the reaction HI* → H* + I* on Rh(111) precovered with 1.3 hfac per nm², 1.57 nm² cell, hfac: hexafluoroacetylacetonate | harmonic transition-state theory on optB88-vdW//rev-vdW-DF2 (remark: the same calculation in rev-vdW-DF2 missed its lab check on clean surfaces' barriers; the saddle is mainly another motion than the bond's breaking) | log10 of the forward rate constant in s⁻¹ (200 °C): 12.0 | log10 of the forward rate constant in s⁻¹ (300 °C): 12.2 | log10 of the forward rate constant in s⁻¹ (400 °C): 12.3 | log10 of the backward rate constant in s⁻¹ (300 °C, per site at unit coverages): -2.4
surface reaction HCOOH(ads) → HCO(ads) + OH(ads) on CH$_{2}$CHCHCH$_{2}$-covered Ru(0001) (2.0 CH$_{2}$CHCHCH$_{2}$ per nm²), surface cell area 1.02 nm² | harmonic transition-state theory on r²SCAN+rVV10//rev-vdW-DF2 (remark: the same calculation in rev-vdW-DF2 missed its lab check on clean surfaces' barriers) | log10 of the forward rate constant in s⁻¹ (200 °C): 9.5 | log10 of the forward rate constant in s⁻¹ (300 °C): 10.0 | log10 of the forward rate constant in s⁻¹ (400 °C): 10.4